BMoO₄ (space group I4̄, tetragonal) was studied in GGA-PBEsol, where its formation enthalpy equals -1.96 eV atom⁻¹.

O₇Ti₂V₂ (space group Fd3̄m, cubic) was studied in BLYP (remark: doubtful: it includes the strain energy of another functional's geometry), where its formation enthalpy equals -2.66 eV atom⁻¹.

Within PET-OMat-S (machine-learned potential), CaNa₂Se₄Si (space group I4̄2m, tetragonal) is found to have a formation enthalpy of -1.09 eV atom⁻¹.

Al₇Fe₂NiRu₄ (space group C2/m, monoclinic) was studied in HSE (remark: doubtful: it includes the strain energy of another functional's geometry), where its formation enthalpy equals -0.67 eV atom⁻¹.

Within SCAN+rVV10, C₄H₆S (space group C2/c, monoclinic) is found to have a formation enthalpy of 0.01 eV atom⁻¹.

Ba₂Na₂SeTe₂ (space group C2/m, monoclinic) was studied in GGA-PBEsol, where its formation enthalpy equals -1.38 eV atom⁻¹.

InPd4BiSb2 (space group P1) was studied in PET-OMat-S (machine-learned potential), where its formation enthalpy equals -0.41 eV atom⁻¹.

Within MACE-MPA-0 (machine-learned potential), Ni3AuCu2Sb2 (space group Amm2) is found to have a formation enthalpy of 0.01 eV atom⁻¹.

AlAsPTl (space group Cm, monoclinic) was studied in GGA-PBEsol, where its formation enthalpy equals -0.15 eV atom⁻¹.

Cu₁₀Ni₅Pt (space group Cmmm, orthorhombic) was studied in r²SCAN, where its formation enthalpy equals 0.02 eV atom⁻¹.

Within HSE, Nb3Ru4Ag (space group I4/mmm) (remark: doubtful: it includes the strain energy of another functional's geometry) is found to have a formation enthalpy of -0.31 eV atom⁻¹.

Co₂MgSi (space group Fm3̄m, cubic) was studied in HSE (remark: doubtful: it includes the strain energy of another functional's geometry), where its formation enthalpy equals -0.11 eV atom⁻¹.

ZrTi2Pt3Si3 (space group P3m1) was studied in HSE, where its formation enthalpy equals -1.14 eV atom⁻¹.

CdCu₃MgSn (space group P6₃mc, hexagonal) was studied in MS0, where its formation enthalpy equals -0.11 eV atom⁻¹.

Within GGA-PBEsol, a 2D sheet of BiOBr (bismuth oxybromide) is found to have a formation enthalpy of -1.25 eV atom⁻¹.

Within LDA, PdPtRhZr (space group Pmmm, orthorhombic) is found to have a formation enthalpy of -0.91 eV atom⁻¹.

Cs₂I₆LiLu (space group Fm3̄m, cubic) was studied in HSE, where its formation enthalpy equals -1.66 eV atom⁻¹.

Within r²SCAN, AuSbTe (space group C2/m) is found to have a formation enthalpy of -0.07 eV atom⁻¹.

Within PET-MAD-S 1.6+D3(BJ) (machine-learned potential), ZrTe₅ (zirconium pentatelluride) (space group Cmcm, orthorhombic) is found to have a formation enthalpy of -0.59 eV atom⁻¹.

Hf₃S₅Se₅Ti₂ (space group Cm, monoclinic) was studied in r2SCAN+SOC (remark: doubtful: it includes the strain energy of another functional's geometry), where its formation enthalpy equals -1.56 eV atom⁻¹.

Cl₂MgSSr (space group P2/m, monoclinic) was studied in rVV10, where its formation enthalpy equals -2.16 eV atom⁻¹.

Within LDA, AgNCO (space group Cm) (remark: doubtful: it includes the strain energy of another functional's geometry) is found to have a formation enthalpy of -0.28 eV atom⁻¹.

Within MS-PBEl, LaNiO4 (space group P-1) (remark: doubtful: it includes the strain energy of another functional's geometry) is found to have a formation enthalpy of -1.66 eV atom⁻¹.

Within SG4, GeSe₃Sn₃Te (space group Immm, orthorhombic) (remark: doubtful: it includes the strain energy of another functional's geometry) is found to have a formation enthalpy of -0.34 eV atom⁻¹.